{"formula": "CCN adsorbate on the Al/Rh-terminated RhAl(110) facet", "xc": "rev-vdW-DF2", "remark": "this method missed its lab check", "formation energy w.r.t. CH₄(g) + NH₃(g) + H₂(g) [eV]": 4.77}
{"formula": "low-density amorphous InGaZnO₄ (4.75 g/cm³)", "case": "O atom (bonded to 1 In, 1 Ga and 2 Zn at 1.87 to 2.26 Å), defect-free, quenched sample 8", "xc": "LAK on r2SCAN geometries", "remark": "such values missed their lab check; a learned potential made the glass", "¹⁷O quadrupolar coupling constant C_Q [MHz]": -3.94}
{"formula": "clean AlN(101̄0) surface", "case": "etch step CH3Cl(g) → CH3 (on 1 Al and 1 N) + Cl (on 1 Al) (CH3Cl breaking its C-Cl bond), 0.93 nm² cell", "xc": "rev-vdW-DF2//r2SCAN+rVV10", "remark": "not checked against measurements", "binding energy of the reactant to the surface (negative if bound) [eV]": -0.92, "product energy minus the sum of the isolated reactant energies [eV]": -2.57}
{"formula": "elementary step TiBr₃* → TiBr₂* + Br* at the N/Ti-terminated (100) surface of TiN", "xc": "rev-vdW-DF2", "Ti-Br bond length in the transition state (breaking bond) [Å]": 3.76, "modulus of the imaginary harmonic frequency of the transition structure on a rigid slab [cm-1]": 48, "Bader charge on the adsorbate in the transition state (net) [e]": -0.60, "ZPE difference between transition state and initial state [eV]": -0.01}
{"formula": "adsorbed C2 on Co(0001)", "xc": "RPBE//rev-vdW-DF2", "remark": "the same calculation in rev-vdW-DF2 missed its lab check", "formation energy relative to CH₄(g) and H₂(g) [eV]": 4.13}
{"formula": "GaSb", "sg": "F-43m", "case": "S on Sb's site at the antiphase boundary on (110), charge +1", "xc": "r2SCAN (VASP)", "remark": "not checked against measurements", "segregation energy at the site closest to the fault plane (negative = bound) [eV]": 0.358, "E_seg at the most stable site near the fault, negative for binding [eV]": -0.039}
{"formula": "gaseous RuCp(dmpd)", "case": "name: (cyclopentadienyl)(2,4-dimethylpentadienyl)ruthenium", "xc": "r2SCAN-D4//ωB97X-D3(BJ)", "remark": "not checked against measurements; the ion is at best metastable", "adiabatic electron affinity (AEA) for forming the rearranged anion [eV]": -0.37, "anion vertical detachment energy (after anion rearrangement) [eV]": 1.24}
{"formula": "Hf₀.₅Zr₀.₅O₂ with the monoclinic P21/c structure, Mg acceptors on 3.12% of the cation sublattice, O-site vacancies (1.56%) providing charge compensation", "case": "clamped to the polar phase's (111) plane at 0% biaxial strain, in its own lowest orientation, one quasi-random Zr16Hf15MgO63 cell", "xc": "LDA", "remark": "not checked against measurements; the monoclinic phase is strongly distorted", "shortest pseudocubic lattice parameter [Å]": 5.024, "length of the middle pseudocubic axis [Å]": 5.128, "length of the longest pseudocubic cell edge [Å]": 5.319}